non-crystalline SiO2 carrying 4.1 Si-CH3 terminations per nm² of surface, C atom (in a molecule with no bond to the surface; bonded to H and 2 C; one of 5 alike) of intact adsorbed SiPh(OMe)3, adsorbate coverage of 0.69 per nm² / PBEsol ΔSCF on r2SCAN+rVV10 geometries (remark: not checked against measurements; one small patch, and a learned potential made the glass) / core-level C 1s binding-energy shift (relative to C bonded to H and 2 C in gaseous SiPh(OMe)3, 1.39 and 1.39 Å from its heavy neighbours): -1.13 eV
chlorine-passivated Si(100)-2×1 surface with a single Cl on every dimer atom, C atom (in C7H6O; bonded to H and 2 C; one of 5 alike) of reacted benzaldehyde (inserted into a surface Si-Si bond), adsorbate coverage of 0.85 per nm² / PBEsol ΔSCF on r2SCAN+rVV10 geometries (remark: not checked against measurements; other products may be lower) / core-level C 1s binding-energy shift (relative to C bonded to H and 2 C in gaseous benzaldehyde, 1.38 and 1.39 Å from its heavy neighbours): -1.37 eV
clean α-Al2O3(0001) surface, C atom (in C4H10Ga; bonded to 2 H, C and Ga, and to Al of the surface) of reacted GaEt3 (split into C4H10Ga (on Al and O) and C2H5 (on Al)), adsorbate coverage of 0.73 per nm² / r2SCAN ΔSCF on r2SCAN+rVV10 geometries (remark: not checked against measurements; other products may be lower) / core-level C 1s binding-energy shift (relative to C bonded to 2 H, C and Ga in gaseous GaEt3): 0.05 eV / initial-state part of the C 1s shift (relative to C bonded to 2 H, C and Ga in gaseous GaEt3): 0.97 eV / final-state (screening) part of the C 1s shift (relative to C bonded to 2 H, C and Ga in gaseous GaEt3): -0.92 eV
bare (0001)-oriented ruthenium surface, C atom (in CO; bonded to O, and to Ru of the surface) of the adsorbed product of the step Ni(CO)4 → Ni(CO)3* + CO*, adsorbate coverage of 0.99 per nm² / r2SCAN ΔSCF on r2SCAN+rVV10 geometries (remark: not checked against measurements; the product may have lower forms) / C 1s core-electron binding energy shift (ΔCEBE) from the C with bonded neighbours O and Ni in Ni(CO)4 vapour, once the pre-adsorption work function is added to the surface value: -3.40 eV / initial-state part of the C 1s shift (relative to C bonded to O and Ni in gaseous Ni(CO)4, after adding the adsorbate-free surface's work function): -0.27 eV / final-state (screening) part of the C 1s shift (relative to C bonded to O and Ni in gaseous Ni(CO)4, after adding the adsorbate-free surface's work function): -3.13 eV
(10-10) surface of AlN with one NH2 group bound to each outermost aluminum atom and one hydrogen atom to each outermost nitrogen atom, C atom (in C4H10Al; bonded to 2 H, C and Al; one of 2 alike) of the adsorbed product of the step N-H* + AlEt3 → N-AlEt2* + C2H6, adsorbate coverage of 1.08 per nm² / PBEsol ΔSCF on r2SCAN+rVV10 geometries (remark: not checked against measurements; the product may have lower forms) / C 1s core-level shift vs. C bonded to 2 H, C and Al in gas-phase Al(C2H5)3: -1.66 eV
bare (110)-oriented molybdenum surface, C atom (bonded to 2 F and C, and to 2 Mo of the surface) of intact adsorbed hexafluorobutadiene, adsorbate coverage of 0.89 per nm² / PBEsol ΔSCF on r2SCAN+rVV10 geometries (remark: not checked against measurements; at best metastable, as a reacted form is lower) / C 1s core-level shift relative to C bonded to 2 F and one C in gas-phase C4F6 after adding the work function of the adsorbate-free surface: -3.37 eV
bare, unpassivated (100) TiN, C atom (in C3H9Si; bonded to 3 H and Si, and to Ti of the surface) of reacted SiMe3Cl (split into C3H9Si (on N and Ti) and Cl (on Ti)), adsorbate coverage of 0.86 per nm² / PBEsol ΔSCF on r2SCAN+rVV10 geometries (remark: not checked against measurements; other products may be lower) / C 1s core-electron binding energy shift (ΔCEBE) from C attached to 3 H and one Si in an isolated Si(CH3)3Cl molecule after adding the work function of the surface without adsorbate: -2.30 eV
bare, unpassivated (10-10) GaN, C atom (bonded to 2 H, O and C) of intact adsorbed EtOH, adsorbate coverage of 1.01 per nm² / HSE06 ΔSCF on r2SCAN+rVV10 geometries (remark: not checked against measurements; at best metastable, as a reacted form is lower) / core-level C 1s binding-energy shift (relative to C bonded to 2 H, O and C in gaseous EtOH): -0.74 eV
bare (111)-oriented iridium surface, C atom (bonded to O and Mo; one of 3 alike) of intact adsorbed Mo(CO)6, adsorbate coverage of 0.98 per nm² / r2SCAN ΔSCF on r2SCAN+rVV10 geometries (remark: not checked against measurements; at best metastable, as a reacted form is lower) / chemical shift ΔEb of the C 1s photoelectron line after adding the work function of the surface without adsorbates, taking C attached to O and Mo in gas-phase Mo hexacarbonyl as zero: -2.20 eV / initial-state part of the C 1s shift (relative to C bonded to O and Mo in gaseous hexacarbonylmolybdenum, after adding the adsorbate-free surface's work function): 0.15 eV / final-state (screening) part of the C 1s shift (relative to C bonded to O and Mo in gaseous hexacarbonylmolybdenum, after adding the adsorbate-free surface's work function): -2.35 eV
amorphous InGaZnO4 with 6.9 OH per nm², C atom (bonded to 3 H and C; one of 2 alike) of intact adsorbed AlMe2(OiPr), coverage 0.86 per nm² / PBEsol ΔSCF on r2SCAN+rVV10 geometries (remark: not checked against measurements; one small patch, and a learned potential made the glass; the surface is metastable, as it has a lower form; a bond of the surface opens) / C 1s XPS chemical shift vs. C bonded to 3 H and one C in gaseous Me2Al(OiPr): -0.94 eV
clean β-Si3N4(0001) surface, C atom (in C4H11NSi; bonded to 3 H and N; C-N 1.51 Å) of reacted SiMe3(NMe2) (split into C4H11NSi (on N and Si), H (on N) and CH3 (on Si)), adsorbate coverage of 0.67 per nm² / r2SCAN ΔSCF on r2SCAN+rVV10 geometries (remark: not checked against measurements; the surface is metastable, as it has a lower form; other products may be lower) / C 1s core-level shift relative to C bonded to 3 H and one N in gas-phase SiMe3(NMe2): 0.65 eV / initial-state C 1s binding-energy shift vs. C bound to 3 H and N in gas-phase (dimethylamino)trimethylsilane (DMATMS): 1.95 eV / core-hole screening contribution to the C 1s BE shift with respect to C bonded to 3 H and one N in the free Me3SiNMe2 molecule: -1.30 eV
clean monoclinic HfO2(-111) surface, C atom (in C2H5S; bonded to 3 H and C) of reacted EtSH (split into C2H5S (on Hf) and H (on O)), adsorbate coverage of 0.76 per nm² / HSE06 ΔSCF on r2SCAN+rVV10 geometries (remark: not checked against measurements; other products may be lower) / C 1s core-level shift (CLS) with respect to carbon bonded to 3 H and one C in the free ethanethiol molecule: -1.03 eV